Computed values

DFT (r2SCAN) predicts that Rh (Fm-3m) (in hydrostatic tension) (remark: run without spin, though a magnetic state lies lower at the highest stress; past the first instability in r2SCAN) has a stiffness of the softest long-wavelength acoustic mode at 10% mean linear strain of 51.0 GPa.